Calculated properties

## additional Cl atom in a-Ru37Ta37N26, averaged over cells, tunneling neglected
r2SCAN + harmonic transition-state theory results
remark: not checked against measurements; a most stable site has a host atom moved to another place, and a lower one may have been missed; an unconverged hop may be higher; a site's energy may be too low, if the glass itself settled; leaves out a cell with no converged saddle; for H in metallic glasses such barriers are mostly above the measured ones; a learned potential made the glass; may be off by several orders of magnitude
diffusion coefficient at 25 °C as log₁₀(D/(m²/s)): -64.9
diffusion coefficient at 100 °C as log₁₀(D/(m²/s)): -53.3
diffusion coefficient at 400 °C as log₁₀(D/(m²/s)): -32.7

## additional S atom in a-Ta36Si14N50, averaged over cells, tunneling neglected
PBEsol + harmonic transition-state theory on rescaled r2SCAN geometries and vibrations results
remark: not checked against measurements; a cell of the glass isn't fully settled; the settled glass's own saddles weren't calculated, which makes the barrier unsure; a most stable site has a host atom moved to another place, and a lower one may have been missed; mostly host atoms move at a saddle, so the prefactor is poor; leaves out a cell with no converged saddle; for H in metallic glasses such barriers are mostly above the measured ones; a learned potential made the glass; may be off by several orders of magnitude
diffusion coefficient at 25 °C as log₁₀(D/(m²/s)): -63.5
diffusion coefficient at 100 °C as log₁₀(D/(m²/s)): -52.1
diffusion coefficient at 400 °C as log₁₀(D/(m²/s)): -31.9

## RuTi (space group No. 221), O_i diffusion
RPBE + harmonic transition-state theory on rescaled r2SCAN geometries and vibrations results
remark: not checked against measurements
log₁₀[D(100 °C)/(m² s⁻¹)]: -28.0
log₁₀[D(400 °C)/(m² s⁻¹)]: -18.3
log₁₀[D(800 °C)/(m² s⁻¹)]: -13.8
activation energy for diffusion from the Arrhenius slope at 400 °C: 1.61 eV
log10 D0 (D0 in m²/s, T = 400 °C): -6.3

## Zr (space group No. 194), F_i diffusion, along the slowest axis, only weakly anisotropic
PBEsol + harmonic transition-state theory on rescaled r2SCAN geometries and vibrations results
remark: not checked against measurements
log₁₀[D(100 °C)/(m² s⁻¹)]: -22.7
log₁₀[D(400 °C)/(m² s⁻¹)]: -15.4
log₁₀[D(800 °C)/(m² s⁻¹)]: -12.0
activation energy for diffusion from the Arrhenius slope at 400 °C: 1.21 eV
log10 D0 (D0 in m²/s, T = 400 °C): -6.4

## additional B atom in a-TaN, averaged over cells, tunneling neglected
RPBE + harmonic transition-state theory on rescaled r2SCAN geometries and vibrations results
remark: not checked against measurements; the glass itself settled at a site, which makes this unsure; a most stable site has a host atom moved to another place, and a lower one may have been missed; for H in metallic glasses such barriers are mostly above the measured ones; a learned potential made the glass; may be off by several orders of magnitude
diffusion coefficient at 25 °C as log₁₀(D/(m²/s)): -58.2
diffusion coefficient at 100 °C as log₁₀(D/(m²/s)): -47.8
diffusion coefficient at 400 °C as log₁₀(D/(m²/s)): -29.4

## Ti (space group No. 194), Ar_i diffusion, [001] direction, where diffusivity is lowest
r2SCAN+rVV10 + harmonic transition-state theory on rescaled r2SCAN geometries and vibrations results
remark: not checked against measurements; most of the impurity would be trapped at vacancies, so a measured diffusivity would be lower
log₁₀[D(100 °C)/(m² s⁻¹)]: -20.4
log₁₀[D(400 °C)/(m² s⁻¹)]: -13.9
log₁₀[D(800 °C)/(m² s⁻¹)]: -10.9
activation energy for diffusion from the Arrhenius slope at 400 °C: 1.08 eV
log10 D0 (D0 in m²/s, T = 400 °C): -5.8

## TaN (space group No. 187), Cl_i diffusion, kick-out configuration with Cl in place of N at the energy minimum, transport along the fastest axis [001]
PBEsol + harmonic transition-state theory on rescaled r2SCAN geometries and vibrations results
remark: not checked against measurements; the small cell strains the interstitial, raising its energy; the small cell strains the saddle, raising its energy; a lower path may have been missed; most of the impurity would be trapped at vacancies, so a measured diffusivity would be lower; reaching this path from the most stable site may cost more
log₁₀[D(100 °C)/(m² s⁻¹)]: -54.7
log₁₀[D(400 °C)/(m² s⁻¹)]: -33.4
log₁₀[D(800 °C)/(m² s⁻¹)]: -23.5
activation energy for diffusion from the Arrhenius slope at 400 °C: 3.55 eV
log10 D0 (D0 in m²/s, T = 400 °C): -6.8

## NbAl3 (space group No. 139), Cl_i diffusion, [001] direction, where diffusivity is lowest
r2SCAN+rVV10 + harmonic transition-state theory on rescaled r2SCAN geometries and vibrations results
remark: not checked against measurements; most of the impurity would be trapped at vacancies, so a measured diffusivity would be lower
log₁₀[D(100 °C)/(m² s⁻¹)]: -21.9
log₁₀[D(400 °C)/(m² s⁻¹)]: -15.2
log₁₀[D(800 °C)/(m² s⁻¹)]: -12.0
activation energy for diffusion from the Arrhenius slope at 400 °C: 1.12 eV
log10 D0 (D0 in m²/s, T = 400 °C): -6.8

## additional F atom in a-W64B20N16, averaged over cells, tunneling neglected
r2SCAN + harmonic transition-state theory results
remark: not checked against measurements; a site's energy may be too low, if the glass itself settled; a most stable site has a host atom moved to another place, and a lower one may have been missed; one hop may have a higher saddle; a cell of the glass isn't fully settled; the settled glass's own saddles weren't calculated, which makes the barrier unsure; an unconverged hop may be higher; leaves out a cell with no converged saddle; for H in metallic glasses such barriers are mostly above the measured ones; a learned potential made the glass; may be off by several orders of magnitude
diffusion coefficient at 25 °C as log₁₀(D/(m²/s)): -63.9
diffusion coefficient at 100 °C as log₁₀(D/(m²/s)): -52.4
diffusion coefficient at 400 °C as log₁₀(D/(m²/s)): -32.2

## TiAl3 (space group No. 139), S_i diffusion, along the fastest diffusion direction, in the (001) plane
r2SCAN+rVV10 + harmonic transition-state theory on rescaled r2SCAN geometries and vibrations results
remark: not checked against measurements; one saddle of the network is mostly a move of host atoms, with an assumed prefactor; most of the impurity would be trapped at vacancies, so a measured diffusivity would be lower
log₁₀[D(100 °C)/(m² s⁻¹)]: -14.8
log₁₀[D(400 °C)/(m² s⁻¹)]: -11.0
log₁₀[D(800 °C)/(m² s⁻¹)]: -9.3
activation energy for diffusion from the Arrhenius slope at 400 °C: 0.63 eV
log10 D0 (D0 in m²/s, T = 400 °C): -6.3

## CoTi (space group No. 221), C_i diffusion
RPBE + harmonic transition-state theory on rescaled r2SCAN geometries and vibrations results
remark: not checked against measurements; run without spin, though r2SCAN and PBEsol would make the crystal ferromagnetic; the whole cell distorts at a saddle, so it may depend much on the cell's size; reaching this path from the most stable site may cost more
log₁₀[D(100 °C)/(m² s⁻¹)]: -29.6
log₁₀[D(400 °C)/(m² s⁻¹)]: -18.8
log₁₀[D(800 °C)/(m² s⁻¹)]: -13.7
activation energy for diffusion from the Arrhenius slope at 400 °C: 1.80 eV
log10 D0 (D0 in m²/s, T = 400 °C): -5.3

## ZrN (space group No. 225), Ar_i diffusion, resting state: Ar_N + kicked-out N
RPBE + harmonic transition-state theory on rescaled r2SCAN geometries and vibrations results
remark: not checked against measurements; the small cell strains the interstitial, raising its energy; the small cell strains the saddle, raising its energy; one saddle of the network is mostly a move of host atoms, with an assumed prefactor; most of the impurity would be trapped at vacancies, so a measured diffusivity would be lower
log₁₀[D(100 °C)/(m² s⁻¹)]: -27.2
log₁₀[D(400 °C)/(m² s⁻¹)]: -18.2
log₁₀[D(800 °C)/(m² s⁻¹)]: -14.1
activation energy for diffusion from the Arrhenius slope at 400 °C: 1.49 eV
log10 D0 (D0 in m²/s, T = 400 °C): -7.1

## HfC (space group Fm-3m), B migration by the interstitial mechanism
r2SCAN+rVV10 + harmonic transition-state theory on rescaled r2SCAN geometries and vibrations results
remark: not checked against measurements; most of the impurity would be trapped at vacancies, so a measured diffusivity would be lower
log₁₀[D(100 °C)/(m² s⁻¹)]: -15.9
log₁₀[D(400 °C)/(m² s⁻¹)]: -11.9
log₁₀[D(800 °C)/(m² s⁻¹)]: -10.0
activation energy for diffusion from the Arrhenius slope at 400 °C: 0.67 eV
log10 D0 (D0 in m²/s, T = 400 °C): -6.9

## Ti5Si3 (space group No. 193), C_i diffusion, in the direction of most rapid transport, [001]
r2SCAN + harmonic transition-state theory results
remark: not checked against measurements; a lower path may have been missed
log₁₀[D(100 °C)/(m² s⁻¹)]: -53.4
log₁₀[D(400 °C)/(m² s⁻¹)]: -32.3
log₁₀[D(800 °C)/(m² s⁻¹)]: -22.6
activation energy for diffusion from the Arrhenius slope at 400 °C: 3.50 eV
log10 D0 (D0 in m²/s, T = 400 °C): -6.1

## Ta (space group No. 229), B_i diffusion
r2SCAN+rVV10 + harmonic transition-state theory on rescaled r2SCAN geometries and vibrations results
remark: the same calculation in r2SCAN missed its lab check on diffusivities
log₁₀[D(100 °C)/(m² s⁻¹)]: -20.2
log₁₀[D(400 °C)/(m² s⁻¹)]: -14.1
log₁₀[D(800 °C)/(m² s⁻¹)]: -11.3
activation energy for diffusion from the Arrhenius slope at 400 °C: 1.01 eV
log10 D0 (D0 in m²/s, T = 400 °C): -6.5

## Ta2N (space group No. 162), B_i diffusion, ground state B_N with the N atom pushed out, slow axis [001]
r2SCAN + harmonic transition-state theory results
remark: not checked against measurements; the lowest interstitial has a host atom off its site, which may take a high barrier to reach; in the undisturbed crystal it would dissolve less, bind to vacancies more strongly and perhaps move faster; reaching this path from the most stable site may cost more
log₁₀[D(100 °C)/(m² s⁻¹)]: -53.9
log₁₀[D(400 °C)/(m² s⁻¹)]: -32.5
log₁₀[D(800 °C)/(m² s⁻¹)]: -22.6
activation energy for diffusion from the Arrhenius slope at 400 °C: 3.56 eV
log10 D0 (D0 in m²/s, T = 400 °C): -5.8

## PtAl2 (space group Fm-3m), B migration by the interstitial mechanism, at rest B takes a site of Pt and pushes that atom out
PBEsol + harmonic transition-state theory on rescaled r2SCAN geometries and vibrations results
remark: not checked against measurements; the lowest interstitial has a host atom off its site, which may take a high barrier to reach; in the undisturbed crystal it would dissolve less, bind to vacancies much more strongly and perhaps move faster; reaching this path from the most stable site may cost more
log₁₀[D(100 °C)/(m² s⁻¹)]: -27.6
log₁₀[D(400 °C)/(m² s⁻¹)]: -18.2
log₁₀[D(800 °C)/(m² s⁻¹)]: -13.9
activation energy for diffusion from the Arrhenius slope at 400 °C: 1.56 eV
log10 D0 (D0 in m²/s, T = 400 °C): -6.5

## RhAl (space group No. 221), I_i diffusion
RPBE + harmonic transition-state theory on rescaled r2SCAN geometries and vibrations results
remark: not checked against measurements; the small cell strains the interstitial, raising its energy; the small cell strains the saddle, raising its energy; most of the impurity would be trapped at vacancies, so a measured diffusivity would be lower
log₁₀[D(100 °C)/(m² s⁻¹)]: -16.0
log₁₀[D(400 °C)/(m² s⁻¹)]: -12.1
log₁₀[D(800 °C)/(m² s⁻¹)]: -10.2
activation energy for diffusion from the Arrhenius slope at 400 °C: 0.65 eV
log10 D0 (D0 in m²/s, T = 400 °C): -7.2

## additional Ar atom in a-Ru50Ta50, averaged over cells, tunneling neglected
r2SCAN + harmonic transition-state theory results
remark: not checked against measurements; a site's energy may be too low, if the glass itself settled; a most stable site has a host atom moved to another place, and a lower one may have been missed; the chain of hops may not join up in DFT; for H in metallic glasses such barriers are mostly above the measured ones; a learned potential made the glass; may be off by several orders of magnitude
diffusion coefficient at 25 °C as log₁₀(D/(m²/s)): -53.2
diffusion coefficient at 100 °C as log₁₀(D/(m²/s)): -43.9
diffusion coefficient at 400 °C as log₁₀(D/(m²/s)): -27.4

## TiSi2 (space group Cmcm), P migration by the interstitial mechanism, at rest P takes a site of Si and pushes that atom out, in the fastest direction, along [001]
r2SCAN+rVV10 + harmonic transition-state theory on rescaled r2SCAN geometries and vibrations results
remark: not checked against measurements; the lowest interstitial has a host atom off its site, which may take a high barrier to reach; in the undisturbed crystal it would dissolve less, bind to vacancies more strongly and perhaps move faster; one saddle of the network is mostly a move of host atoms, with an assumed prefactor; a lower path may have been missed; most of the impurity would be trapped at vacancies, so a measured diffusivity would be lower; reaching this path from the most stable site may cost more
log₁₀[D(100 °C)/(m² s⁻¹)]: -18.9
log₁₀[D(400 °C)/(m² s⁻¹)]: -13.7
log₁₀[D(800 °C)/(m² s⁻¹)]: -11.4
activation energy for diffusion from the Arrhenius slope at 400 °C: 0.85 eV
log10 D0 (D0 in m²/s, T = 400 °C): -7.4

## additional O atom in a-Ru80P20, averaged over cells, tunneling neglected
PBEsol + harmonic transition-state theory on rescaled r2SCAN geometries and vibrations results
remark: not checked against measurements; a most stable site has a host atom moved to another place, and a lower one may have been missed; for H in metallic glasses such barriers are mostly above the measured ones; a learned potential made the glass; may be off by several orders of magnitude
diffusion coefficient at 25 °C as log₁₀(D/(m²/s)): -31.0
diffusion coefficient at 100 °C as log₁₀(D/(m²/s)): -26.1
diffusion coefficient at 400 °C as log₁₀(D/(m²/s)): -17.5

## WSi2 (space group No. 139), Cl_i diffusion, [001] direction, where diffusivity is lowest
r2SCAN + harmonic transition-state theory results
remark: not checked against measurements; most of the impurity would be trapped at vacancies, so a measured diffusivity would be lower
log₁₀[D(100 °C)/(m² s⁻¹)]: -31.4
log₁₀[D(400 °C)/(m² s⁻¹)]: -19.8
log₁₀[D(800 °C)/(m² s⁻¹)]: -14.4
activation energy for diffusion from the Arrhenius slope at 400 °C: 1.94 eV
log10 D0 (D0 in m²/s, T = 400 °C): -5.3

## Re (space group P63/mmc), C migration by the interstitial mechanism, in the fastest direction, within the (001) plane
r2SCAN+rVV10 + harmonic transition-state theory on rescaled r2SCAN geometries and vibrations results
remark: the same calculation in r2SCAN missed its lab check on diffusivities
log₁₀[D(100 °C)/(m² s⁻¹)]: -39.6
log₁₀[D(400 °C)/(m² s⁻¹)]: -24.5
log₁₀[D(800 °C)/(m² s⁻¹)]: -17.5
activation energy for diffusion from the Arrhenius slope at 400 °C: 2.51 eV
log10 D0 (D0 in m²/s, T = 400 °C): -5.7

## Ta4N3 (space group No. 139), H_i diffusion, slowest axis [001], without tunneling correction
RPBE + harmonic transition-state theory on rescaled r2SCAN geometries and vibrations results
remark: not checked against measurements
log₁₀[D(100 °C)/(m² s⁻¹)]: -49.1
log₁₀[D(400 °C)/(m² s⁻¹)]: -29.6
log₁₀[D(800 °C)/(m² s⁻¹)]: -20.7
activation energy for diffusion from the Arrhenius slope at 400 °C: 3.23 eV
log10 D0 (D0 in m²/s, T = 400 °C): -5.5

## Nb2N (space group No. 162), C_i diffusion, kick-out configuration with C in place of N at the energy minimum, transport in the fastest direction, lying within the (001) plane
r2SCAN+rVV10 + harmonic transition-state theory on rescaled r2SCAN geometries and vibrations results
remark: not checked against measurements; the lowest interstitial has a host atom off its site, which may take a high barrier to reach; in the undisturbed crystal it would dissolve less, bind to vacancies more strongly and perhaps move faster; reaching this path from the most stable site may cost more
log₁₀[D(100 °C)/(m² s⁻¹)]: -48.7
log₁₀[D(400 °C)/(m² s⁻¹)]: -30.0
log₁₀[D(800 °C)/(m² s⁻¹)]: -21.4
activation energy for diffusion from the Arrhenius slope at 400 °C: 3.10 eV
log10 D0 (D0 in m²/s, T = 400 °C): -6.8

## Ni3Si (space group No. 221), Br_i diffusion, resting state: Br_Si + kicked-out Si
r2SCAN + harmonic transition-state theory results
remark: not checked against measurements; the small cell strains the interstitial, raising its energy; the small cell strains the saddle, raising its energy; one saddle of the network is mostly a move of host atoms, with an assumed prefactor; most of the impurity would be trapped at vacancies, so a measured diffusivity would be lower; reaching this path from the most stable site may cost more
log₁₀[D(100 °C)/(m² s⁻¹)]: -17.6
log₁₀[D(400 °C)/(m² s⁻¹)]: -13.3
log₁₀[D(800 °C)/(m² s⁻¹)]: -11.3
activation energy for diffusion from the Arrhenius slope at 400 °C: 0.71 eV
log10 D0 (D0 in m²/s, T = 400 °C): -7.9

## HfB2 (space group No. 191), C_i diffusion, [001] direction, where diffusivity is lowest
PBEsol + harmonic transition-state theory on rescaled r2SCAN geometries and vibrations results
remark: not checked against measurements; most of the impurity would be trapped at vacancies, so a measured diffusivity would be lower
log₁₀[D(100 °C)/(m² s⁻¹)]: -32.1
log₁₀[D(400 °C)/(m² s⁻¹)]: -20.4
log₁₀[D(800 °C)/(m² s⁻¹)]: -14.9
activation energy for diffusion from the Arrhenius slope at 400 °C: 1.95 eV
log10 D0 (D0 in m²/s, T = 400 °C): -5.8

## additional Cl atom in a-W36Si14N50, averaged over cells, tunneling neglected
PBEsol + harmonic transition-state theory on rescaled r2SCAN geometries and vibrations results
remark: not checked against measurements; a cell of the glass isn't fully settled; the settled glass's own saddles weren't calculated, which makes the barrier unsure; mostly host atoms move at a saddle, so the prefactor is poor; leaves out a cell with no converged saddle; for H in metallic glasses such barriers are mostly above the measured ones; a learned potential made the glass; may be off by several orders of magnitude
diffusion coefficient at 25 °C as log₁₀(D/(m²/s)): -77.8
diffusion coefficient at 100 °C as log₁₀(D/(m²/s)): -63.6
diffusion coefficient at 400 °C as log₁₀(D/(m²/s)): -38.4

## additional H atom in a-Ta75Si25, averaged over cells, tunneling neglected
PBEsol + harmonic transition-state theory on rescaled r2SCAN geometries and vibrations results
remark: the same calculation in r2SCAN missed its lab check on diffusion barriers; for H in metallic glasses such barriers are mostly above the measured ones; a learned potential made the glass; may be off by several orders of magnitude
diffusion coefficient at 25 °C as log₁₀(D/(m²/s)): -16.9
diffusion coefficient at 100 °C as log₁₀(D/(m²/s)): -14.8
diffusion coefficient at 400 °C as log₁₀(D/(m²/s)): -11.1

## ZrSi2 (space group No. 63), S_i diffusion, ground state S_Si with the Si atom pushed out, slow axis [010]
r2SCAN + harmonic transition-state theory results
remark: not checked against measurements; one saddle of the network is mostly a move of host atoms, with an assumed prefactor; most of the impurity would be trapped at vacancies, so a measured diffusivity would be lower
log₁₀[D(100 °C)/(m² s⁻¹)]: -37.4
log₁₀[D(400 °C)/(m² s⁻¹)]: -23.8
log₁₀[D(800 °C)/(m² s⁻¹)]: -17.5
activation energy for diffusion from the Arrhenius slope at 400 °C: 2.26 eV
log10 D0 (D0 in m²/s, T = 400 °C): -6.8

## additional O atom in a-W36Si14N50, averaged over cells, tunneling neglected
r2SCAN + harmonic transition-state theory results
remark: not checked against measurements; for H in metallic glasses such barriers are mostly above the measured ones; a learned potential made the glass; may be off by several orders of magnitude
diffusion coefficient at 25 °C as log₁₀(D/(m²/s)): -72.4
diffusion coefficient at 100 °C as log₁₀(D/(m²/s)): -59.2
diffusion coefficient at 400 °C as log₁₀(D/(m²/s)): -35.7

## additional F atom in a-Cu50Ta50, averaged over cells, tunneling neglected
PBEsol + harmonic transition-state theory on rescaled r2SCAN geometries and vibrations results
remark: not checked against measurements; for H in metallic glasses such barriers are mostly above the measured ones; a learned potential made the glass; may be off by several orders of magnitude
diffusion coefficient at 25 °C as log₁₀(D/(m²/s)): -31.6
diffusion coefficient at 100 °C as log₁₀(D/(m²/s)): -26.6
diffusion coefficient at 400 °C as log₁₀(D/(m²/s)): -17.7